Calculated properties

## GeSiO4 (C2221)
vdW-DF-cx results
remark: doubtful: it includes the strain energy of another functional's geometry
E_f: -2.1 eV atom⁻¹

## monoclinic SbNbSe₄ (P2/m, #10), atomically thin sheet, 1L
PBE+D3(BJ) results
E_f: -0.4 eV atom⁻¹

## cubic ordered Mg₀.₇₅Hg₀.₂₅Te (P4̄3m, #215)
RPBE results
E_f: -0.8 eV atom⁻¹

## hexagonal Pd₂Ge
PW91 results
remark: doubtful: it includes the strain energy of another functional's geometry
E_f: -0.5 eV atom⁻¹

## rhombohedral MoSTe (R3m, #160)
PET-OMAD-S+D3(BJ) (machine-learned potential) results
E_f: -0.6 eV atom⁻¹

## tetragonal lithium orthoantimonate (I4/mmm, #139)
PBE+D3(BJ) results
remark: doubtful: it includes the strain energy of another functional's geometry
E_f: -1.9 eV atom⁻¹

## rhombohedral GaTlSeTe (R3m, #160)
PBE+D3(BJ) results
E_f: -0.2 eV atom⁻¹

## hexagonal PtIr₃ (P6₃/mmc, #194)
PET-MAD-S 1.6 (machine-learned potential) results
E_f: 0.1 eV atom⁻¹